1. Mg2Si2PAs3 (C2), In dopant on a Mg site, 1 of 8 replaced: PBEsol calculated largest energy gap near the Fermi level 0.919 eV, calculated HOMO-LUMO energy gap ΔEHL 0.000 eV
2. ThNa2F6 (P321), neutral vacant Na site, 27-atom supercell: r2SCAN+D3(BJ) calculated largest energy gap near the Fermi level 7.322 eV, calculated HOMO-LUMO energy gap ΔEHL 0.000 eV
3. MoNb4Ge3 (I4/mcm): PBEsol average volume per atom 16 Å^3/atom
4. Ni2InSn2 (Pmmn), (100) surface, 8.8 Å film: r2SCAN E_vac − EF 4.5 eV